Relaxed structures from a DFT study of these cases:
- H2 adsorbed on amorphous MoO3 with 4.1 OH per nm² (a model of molybdenum's native oxide), carrying the product of Ru(cymene)(chd) → Ru(cymene)* + chd
- the reaction Ru(cymene)* + H2 → RuH(cymene)* + H* (with that H on an atom that held the fragment) on amorphous MoO3 with 4.1 OH per nm² (a model of molybdenum's native oxide), carrying the product of Ru(cymene)(chd) → Ru(cymene)* + chd
- the reaction Ru(cymene)* + H2 → Ru(H2)* + cymene on amorphous MoO3 with 4.1 OH per nm² (a model of molybdenum's native oxide), carrying the product of Ru(cymene)(chd) → Ru(cymene)* + chd

They can include metastable forms and reference structures, such as a clean host or a free molecule. Learned potentials proposed many of the starting structures, and made any amorphous part.

A slab (H8Mo24O75Ru, net moment 2 μB), relaxed in r2SCAN+rVV10 with the first 43 atoms held:
108
Lattice="13 0 0 -6.5 11.2583 0 0 0 30" pbc="T T F"
O -2.151 4.494 6
O -0.95 9.185 7.229
O 8.567 1.091 7.396
Mo -2.117 4.834 7.626
O -1.539 6.527 7.747
O 6.435 5.624 7.984
O 9.152 5.327 8.115
O -0.499 4.087 8.322
O 10.257 3.019 8.43
O 5.813 8.746 8.506
O 2.169 2.164 8.592
O 3.189 4.625 8.637
Mo -1.074 8.255 8.609
O 0.763 7.199 8.722
Mo 8.963 1.84 8.828
O 2.924 8.847 8.979
O 7.749 3.328 9.081
Mo 7.602 5.463 9.164
O -2.623 8.65 9.317
O 4.824 2.537 9.488
Mo 2.947 3.269 9.6
O 0.022 9.267 9.84
O 9.829 0.616 9.915
O -0.38 1.605 9.937
O 7.693 7.056 9.885
Mo 1.635 8.255 9.87
Mo -0.291 3.282 9.985
O -5.095 9.765 10.029
O 7.378 1.193 10.089
Mo 6.277 8.704 10.109
O -2.503 11.09 10.23
Mo 6.331 2.698 10.397
O 1.331 3.843 10.587
O 6.424 4.612 10.554
O -1.199 6.78 10.633
O 5.244 7.024 10.683
O 5.21 9.742 10.908
Mo -3.538 9.984 10.949
O 9.081 5.018 10.977
O -1.529 3.874 11.064
O 2.178 7.141 11.236
O 3.85 4.557 11.278
O 2.118 9.838 11.312
O 3.071 2.026 11.419
Mo 9.033 0.255 11.646
O 9.122 2.439 11.725
Mo 4.948 5.744 11.863
O 5.967 2.434 12.049
O -2.656 8.653 11.968
Mo 9.694 4.041 12.284
Mo -1.491 7.237 12.264
O -4.141 10.896 12.353
O 6.968 8.222 12.451
O 10.35 0.183 12.664
O 7.582 0.566 12.887
O 0.765 1.83 12.865
O -2.118 5.742 12.942
O 0.152 7.626 12.857
Mo 2.74 1.546 13.046
O 6.162 5.105 13.062
O 3.992 6.699 13.078
Mo 2.088 7.191 13.211
O -1.718 3.23 13.506
O 4.499 0.759 13.583
O 8.729 4.37 13.691
O 2.984 3.082 13.879
Mo 6.252 1.164 14.007
O 1.733 5.733 14.117
Mo -0.327 2.4 14.208
Mo 6.784 8.402 14.175
O 2.299 8.497 14.277
O -2.089 7.926 14.432
O 5.519 9.547 14.61
O 6.334 2.812 14.681
H -1.978 5.227 14.744
O 2.07 0.694 14.852
O -4.721 9.019 14.861
H 2.823 9.871 14.938
H -2.326 10.597 14.906
Mo 6.217 4.784 14.962
O 6.538 6.802 15.021
O 12.035 1.04 15.093
O 0.677 3.428 15.225
O 6.493 0.155 15.327
Ru 2.587 4.271 15.34
O 3.241 10.679 15.334
O 4.555 4.754 15.474
O -2.019 5.112 15.711
O -2.598 10.269 15.782
Mo -2.73 8.254 16.005
H 8.105 6.907 16.077
O 9.62 2.727 16.293
O 7.543 4.651 16.271
Mo 4.781 10.671 16.313
O 9.036 6.813 16.359
Mo -4.457 11.069 16.412
Mo 9.435 4.428 16.526
H 2.248 5.537 16.49
O -6.197 10.779 16.7
H 2.156 4.813 16.927
H 10.358 1.556 17.076
O -1.485 7.898 17.053
O 4.695 9.274 17.231
O -3.952 9.342 17.414
O 10.781 0.722 17.471
O 2.483 0.982 17.525
H -4.648 8.888 17.901
O 9.715 4.648 18.161

A molecule (C10H14), relaxed in r2SCAN+rVV10:
24
C10H14
C 1.187 -2.53 -0.769
C 0.953 -1.707 0.5
C 0.075 -2.476 1.49
C 0.372 -0.348 0.185
C 1.053 0.818 0.517
C 0.52 2.071 0.232
C -0.714 2.2 -0.397
C -1.302 3.546 -0.705
C -1.398 1.029 -0.731
C -0.867 -0.219 -0.447
H 0.242 -2.744 -1.273
H 1.659 -3.484 -0.528
H 1.828 -1.996 -1.472
H 1.926 -1.537 0.975
H -0.907 -2.681 1.059
H 0.532 -3.433 1.749
H -0.076 -1.906 2.408
H 2.019 0.747 1.008
H 1.076 2.963 0.503
H -0.62 4.349 -0.429
H -2.239 3.7 -0.164
H -1.527 3.644 -1.769
H -2.363 1.1 -1.224
H -1.427 -1.106 -0.722

A slab (C10H22Mo24O75Ru, net moment 2 μB), relaxed in r2SCAN+rVV10 with the first 43 atoms held:
132
Lattice="13 0 0 -6.5 11.2583 0 0 0 30" pbc="T T F"
O -2.151 4.494 6
O -0.95 9.185 7.229
O 8.567 1.091 7.396
Mo -2.117 4.834 7.626
O -1.539 6.527 7.747
O 6.435 5.624 7.984
O 9.152 5.327 8.115
O -0.499 4.087 8.322
O 10.257 3.019 8.43
O 5.813 8.746 8.506
O 2.169 2.164 8.592
O 3.189 4.625 8.637
Mo -1.074 8.255 8.609
O 0.763 7.199 8.722
Mo 8.963 1.84 8.828
O 2.924 8.847 8.979
O 7.749 3.328 9.081
Mo 7.602 5.463 9.164
O -2.623 8.65 9.317
O 4.824 2.537 9.488
Mo 2.947 3.269 9.6
O 0.022 9.267 9.84
O 9.829 0.616 9.915
O -0.38 1.605 9.937
O 7.693 7.056 9.885
Mo 1.635 8.255 9.87
Mo -0.291 3.282 9.985
O -5.095 9.765 10.029
O 7.378 1.193 10.089
Mo 6.277 8.704 10.109
O -2.503 11.09 10.23
Mo 6.331 2.698 10.397
O 1.331 3.843 10.587
O 6.424 4.612 10.554
O -1.199 6.78 10.633
O 5.244 7.024 10.683
O 5.21 9.742 10.908
Mo -3.538 9.984 10.949
O 9.081 5.018 10.977
O -1.529 3.874 11.064
O 2.178 7.141 11.236
O 3.85 4.557 11.278
O 2.118 9.838 11.312
Mo 9 0.261 11.623
O 3.065 2.149 11.644
O 9.019 2.441 11.696
Mo 4.965 5.752 11.846
O 5.942 2.421 12.044
O -2.602 8.663 11.975
Mo 9.656 4.027 12.267
Mo -1.5 7.186 12.279
O 7.031 8.272 12.409
O -4.095 10.931 12.352
O 10.297 0.224 12.675
O 7.483 0.45 12.828
O 6.371 5.297 12.863
O -2.261 5.75 12.917
O 0.774 1.874 13.004
O 0.174 7.264 12.954
O 4.054 6.753 13.067
Mo 2.698 1.634 13.248
Mo 2.125 7.05 13.218
O 11.051 3.031 13.463
O 4.429 0.78 13.739
O 8.586 4.346 13.664
Mo 6.252 1.053 14.019
Mo 6.862 8.344 14.136
O 2.253 8.487 14.111
Mo -0.603 2.15 14.203
O 2.978 3.021 14.267
O 2.089 5.618 14.254
O -1.964 8.016 14.463
O 6.674 2.669 14.6
Mo 6.788 4.671 14.657
O 5.412 9.219 14.654
O -4.705 9.104 14.829
H 2.693 9.751 14.817
O 11.873 0.662 14.945
O 6.95 6.71 14.924
O 1.95 0.642 15.021
O 5.064 4.707 14.997
H -2.37 10.694 15.086
O 3.105 10.499 15.339
O 6.504 0.051 15.351
O -0.019 3.163 15.446
H -1.146 4.508 15.674
Ru 3.216 4.597 15.778
H 8.317 6.785 15.87
O -2.652 10.292 15.931
O -1.803 5.179 15.95
Mo -2.637 8.269 16.032
H 0.672 7.064 16.213
O 7.837 4.543 16.255
O -3.786 6.75 16.288
Mo 4.647 10.412 16.292
Mo -4.641 10.842 16.449
H 2.12 8.04 16.585
O 6.635 10.419 16.65
O 10.038 2.808 16.656
Mo 9.647 4.487 16.784
H 6.313 2.656 16.938
C 1.474 7.237 16.93
H 0.521 4.689 17.055
O -1.412 7.969 17.126
H 10.533 1.44 17.159
C 2.235 5.995 17.205
H 4.172 6.952 17.186
C 1.58 4.739 17.254
C 3.644 6.019 17.335
O 4.459 9.038 17.253
H 1.812 2.599 17.369
C 2.32 3.55 17.437
O -4.026 9.129 17.417
O 10.796 0.503 17.456
H 4.13 1.507 17.453
C 4.361 4.826 17.608
H 5.443 4.869 17.627
C 3.73 3.569 17.693
O 2.097 0.606 17.766
H -4.717 8.555 17.768
H 0.995 7.56 17.859
C 5.997 2.414 17.951
C 4.484 2.323 18.084
H 6.511 7.527 18.125
H 6.434 1.448 18.206
H 7.026 6.991 18.202
O 9.684 4.849 18.43
H 6.425 3.156 18.631
C 4.101 2.002 19.538
H 3.023 1.918 19.666
H 4.552 1.053 19.831
H 4.477 2.781 20.206

A slab (C10H22Mo24O75Ru, net moment 2 μB), relaxed in r2SCAN+rVV10 with the first 43 atoms held:
132
Lattice="13 0 0 -6.5 11.2583 0 0 0 30" pbc="T T F"
O -2.151 4.494 6
O -0.95 9.185 7.229
O 8.567 1.091 7.396
Mo -2.117 4.834 7.626
O -1.539 6.527 7.747
O 6.435 5.624 7.984
O 9.152 5.327 8.115
O -0.499 4.087 8.322
O 10.257 3.019 8.43
O 5.813 8.746 8.506
O 2.169 2.164 8.592
O 3.189 4.625 8.637
Mo -1.074 8.255 8.609
O 0.763 7.199 8.722
Mo 8.963 1.84 8.828
O 2.924 8.847 8.979
O 7.749 3.328 9.081
Mo 7.602 5.463 9.164
O -2.623 8.65 9.317
O 4.824 2.537 9.488
Mo 2.947 3.269 9.6
O 0.022 9.267 9.84
O 9.829 0.616 9.915
O -0.38 1.605 9.937
O 7.693 7.056 9.885
Mo 1.635 8.255 9.87
Mo -0.291 3.282 9.985
O -5.095 9.765 10.029
O 7.378 1.193 10.089
Mo 6.277 8.704 10.109
O -2.503 11.09 10.23
Mo 6.331 2.698 10.397
O 1.331 3.843 10.587
O 6.424 4.612 10.554
O -1.199 6.78 10.633
O 5.244 7.024 10.683
O 5.21 9.742 10.908
Mo -3.538 9.984 10.949
O 9.081 5.018 10.977
O -1.529 3.874 11.064
O 2.178 7.141 11.236
O 3.85 4.557 11.278
O 2.118 9.838 11.312
Mo 8.999 0.261 11.622
O 3.065 2.149 11.641
O 9.018 2.442 11.696
Mo 4.965 5.752 11.847
O 5.941 2.421 12.044
O -2.601 8.664 11.977
Mo 9.655 4.027 12.267
Mo -1.5 7.186 12.279
O 7.034 8.27 12.409
O -4.096 10.932 12.351
O 10.298 0.226 12.673
O 7.483 0.449 12.828
O 6.371 5.299 12.863
O -2.261 5.749 12.917
O 0.774 1.876 13.001
O 0.173 7.267 12.955
O 4.054 6.753 13.067
Mo 2.698 1.635 13.245
Mo 2.125 7.051 13.218
O 11.05 3.033 13.461
O 4.428 0.78 13.737
O 8.586 4.347 13.664
Mo 6.251 1.053 14.018
Mo 6.862 8.344 14.135
O 2.252 8.486 14.113
Mo -0.603 2.153 14.2
O 2.979 3.022 14.264
O 2.088 5.618 14.253
O -1.968 8.011 14.468
O 6.673 2.669 14.598
O 5.413 9.222 14.645
Mo 6.788 4.671 14.657
O -4.706 9.105 14.831
H 2.688 9.755 14.814
O 11.873 0.665 14.942
O 6.948 6.711 14.929
O 1.949 0.645 15.02
O 5.064 4.708 14.997
H -2.373 10.691 15.092
O 3.102 10.508 15.327
O 6.5 0.051 15.35
O -0.02 3.167 15.444
H -1.146 4.514 15.674
Ru 3.216 4.598 15.778
H 8.313 6.782 15.873
O -2.657 10.29 15.937
O -1.804 5.182 15.952
Mo -2.643 8.267 16.036
H 0.667 7.06 16.212
O 7.837 4.54 16.254
O -3.793 6.75 16.298
Mo 4.642 10.415 16.285
Mo -4.646 10.845 16.448
O 10.038 2.806 16.645
H 2.113 8.039 16.586
O 6.63 10.424 16.645
Mo 9.647 4.484 16.782
H 6.31 2.654 16.936
C 1.467 7.235 16.93
H 0.519 4.686 17.05
O -1.419 7.967 17.132
H 10.531 1.439 17.156
C 1.578 4.737 17.25
C 2.23 5.994 17.205
H 4.167 6.953 17.193
O 4.451 9.037 17.238
C 3.639 6.02 17.337
H 1.811 2.598 17.363
C 2.318 3.549 17.433
O -4.033 9.13 17.422
O 10.791 0.501 17.455
H 4.126 1.507 17.45
C 4.358 4.827 17.61
H 5.44 4.87 17.632
C 3.728 3.569 17.692
O 2.091 0.607 17.766
H -4.715 8.56 17.791
C 5.995 2.412 17.948
H 0.986 7.555 17.858
C 4.482 2.323 18.082
H 6.431 1.445 18.202
O 9.691 4.838 18.43
H 6.424 3.152 18.629
H -0.903 5.777 19.263
C 4.099 2.001 19.536
H -0.254 5.74 19.625
H 3.021 1.918 19.664
H 4.55 1.052 19.828
H 4.476 2.779 20.204

A slab (C10H20Mo24O75Ru, net moment 2 μB), relaxed in r2SCAN+rVV10 with the first 43 atoms held:
130
Lattice="13 0 0 -6.5 11.2583 0 0 0 30" pbc="T T F"
O -2.151 4.494 6
O -0.95 9.185 7.229
O 8.567 1.091 7.396
Mo -2.117 4.834 7.626
O -1.539 6.527 7.747
O 6.435 5.624 7.984
O 9.152 5.327 8.115
O -0.499 4.087 8.322
O 10.257 3.019 8.43
O 5.813 8.746 8.506
O 2.169 2.164 8.592
O 3.189 4.625 8.637
Mo -1.074 8.255 8.609
O 0.763 7.199 8.722
Mo 8.963 1.84 8.828
O 2.924 8.847 8.979
O 7.749 3.328 9.081
Mo 7.602 5.463 9.164
O -2.623 8.65 9.317
O 4.824 2.537 9.488
Mo 2.947 3.269 9.6
O 0.022 9.267 9.84
O 9.829 0.616 9.915
O -0.38 1.605 9.937
O 7.693 7.056 9.885
Mo 1.635 8.255 9.87
Mo -0.291 3.282 9.985
O -5.095 9.765 10.029
O 7.378 1.193 10.089
Mo 6.277 8.704 10.109
O -2.503 11.09 10.23
Mo 6.331 2.698 10.397
O 1.331 3.843 10.587
O 6.424 4.612 10.554
O -1.199 6.78 10.633
O 5.244 7.024 10.683
O 5.21 9.742 10.908
Mo -3.538 9.984 10.949
O 9.081 5.018 10.977
O -1.529 3.874 11.064
O 2.178 7.141 11.236
O 3.85 4.557 11.278
O 2.118 9.838 11.312
Mo 8.999 0.261 11.622
O 3.065 2.149 11.642
O 9.018 2.442 11.696
Mo 4.965 5.752 11.847
O 5.941 2.421 12.044
O -2.601 8.664 11.976
Mo 9.655 4.027 12.268
Mo -1.5 7.186 12.279
O 7.033 8.27 12.41
O -4.096 10.932 12.351
O 10.297 0.226 12.673
O 7.482 0.449 12.827
O 6.373 5.3 12.863
O -2.26 5.748 12.916
O 0.774 1.876 13.001
O 0.172 7.269 12.955
O 4.054 6.753 13.068
Mo 2.698 1.635 13.246
Mo 2.126 7.052 13.218
O 11.051 3.032 13.46
O 4.428 0.782 13.739
O 8.587 4.348 13.664
Mo 6.251 1.053 14.018
Mo 6.861 8.343 14.136
O 2.252 8.487 14.113
Mo -0.603 2.153 14.201
O 2.976 3.021 14.267
O 2.086 5.618 14.253
O -1.972 8.009 14.468
O 6.673 2.669 14.598
O 5.412 9.222 14.647
Mo 6.786 4.671 14.657
O -4.707 9.103 14.833
H 2.687 9.753 14.813
O 11.873 0.665 14.943
O 6.945 6.711 14.93
O 1.949 0.644 15.02
O 5.061 4.707 14.993
H -2.373 10.69 15.092
O 3.101 10.507 15.328
O 6.502 0.051 15.35
O -0.019 3.168 15.443
H -1.146 4.518 15.664
Ru 3.214 4.598 15.777
O -1.806 5.184 15.944
H 8.311 6.782 15.879
O -2.657 10.29 15.937
Mo -2.644 8.266 16.037
H 0.672 7.067 16.214
O 7.835 4.541 16.252
O -3.794 6.75 16.302
Mo 4.641 10.415 16.285
Mo -4.646 10.844 16.449
O 10.038 2.803 16.626
H 2.119 8.043 16.59
O 6.63 10.424 16.646
Mo 9.648 4.48 16.776
H 6.309 2.654 16.935
C 1.472 7.239 16.932
H 10.531 1.439 17.149
H 0.52 4.692 17.055
O -1.417 7.968 17.131
C 2.234 5.997 17.206
H 4.172 6.953 17.189
O 4.451 9.039 17.24
C 1.579 4.741 17.253
C 3.643 6.02 17.335
H 1.81 2.601 17.367
C 2.318 3.552 17.436
O -4.033 9.131 17.424
O 10.79 0.503 17.453
H 4.125 1.508 17.451
C 4.36 4.827 17.607
H 5.442 4.868 17.627
C 3.729 3.57 17.692
O 2.091 0.609 17.765
H -4.714 8.561 17.794
C 5.994 2.411 17.948
H 0.992 7.559 17.861
C 4.481 2.323 18.082
H 6.43 1.444 18.2
O 9.695 4.821 18.424
H 6.425 3.151 18.629
C 4.099 2.002 19.536
H 3.021 1.919 19.665
H 4.549 1.052 19.828
H 4.477 2.78 20.204
